Task: estimate the r²SCAN result for CaPd₅ (P6/mmm, no. 191).
Answer: calculated band gap 0.00 eV